At the r2SCAN level, Ti substituting for Y (12-fold site) in Y2Pt5Si2 in P4/mmm (1 in 8) shows an a of 4.121 Å, a c-axis lattice parameter of 8.942 Å, an average bond length at the dopant site (12 nearest neighbors) of 2.841 Å and a relative change in volume per atom of -1.552 %.
At the r2SCAN level, trigonal InFeMn₇Nb₃ in P3m1, #156 shows an a of 4.744 Å and a c-axis lattice parameter of 7.950 Å.
According to r2SCAN, substitutional La on the Sr site (LaSr) in orthorhombic Al₄NiPt₃Sr₂ in C222, #21 (1-in-6 replacement) has an a of 6.157 Å, a b-axis length of 6.187 Å, a c-axis lattice parameter of 10.12 Å, an average bond length at the dopant site (17 nearest neighbors) of 3.346 Å and a relative change in volume per atom of -0.192 %.
At the r2SCAN level, substitutional Mg on the Pd site (MgPd) in orthorhombic Pd₂B in Pnnm, #58 (1-in-16 replacement) shows an a of 4.648 Å, a b-axis length of 5.253 Å, a c-axis lattice parameter of 3.160 Å, an average bond length at the dopant site (3 nearest neighbors) of 2.408 Å and a relative change in volume per atom of 1.319 %.
According to r2SCAN, tetragonal RhLaPF in P4/nmm, #129 has an a of 3.924 Å and a c-axis lattice parameter of 8.769 Å.
At the r2SCAN level, Ca2MgPd3Sb4 in P-4m2 shows an a of 4.416 Å and a c-axis lattice parameter of 11.88 Å.
According to r2SCAN, hexagonal PbKP in P6₃mc, #186 has an a of 4.166 Å and a c-axis lattice parameter of 12.53 Å.
At the r2SCAN level, substitutional Au on the Co site (AuCo) in tetragonal CoTa₂ in I4/mcm, #140 (1-in-8 replacement) shows an a of 6.152 Å, a c-axis lattice parameter of 4.971 Å, an average bond length at the dopant site (10 nearest neighbors) of 2.683 Å and a relative change in volume per atom of 2.532 %.
At the r2SCAN level, tetragonal CuZr₂Te₄ in I4₁/amd, #141 shows an a of 8.279 Å and a c-axis lattice parameter of 11.72 Å.
At the r2SCAN level, orthorhombic GeCu₂O₄ in Fddd, #70 shows an a of 7.879 Å, a b-axis length of 7.879 Å and a c-axis lattice parameter of 9.773 Å.
According to r2SCAN, substitutional Sb on the S site (SbS) (3-fold site) in monoclinic Zn₂PbCs₂S₄ in C2/m, #12 (1-in-12 replacement) has an a of 16.08 Å, a b-axis length of 4.127 Å, a c-axis lattice parameter of 8.232 Å, an average bond length at the dopant site (3 nearest neighbors) of 2.703 Å and a relative change in volume per atom of 2.303 %.
According to r2SCAN, In substituting for Au in NbAu2 in P6/mmm (1 in 18) has an a of 4.670 Å, a c-axis lattice parameter of 2.759 Å, an average bond length at the dopant site (11 nearest neighbors) of 2.920 Å and a relative change in volume per atom of 0.926 %.